First-principles data

[DFT (LDA)] trigonal RbAgSnCl6 (space group P312) (remark: without LO-TO splitting): highest zone-center phonon = 289 cm-1
[DFT-PBEsol] monoclinic VPd2Ni2 (space group C2/m) (remark: without LO-TO splitting): highest zone-center phonon = 247 cm-1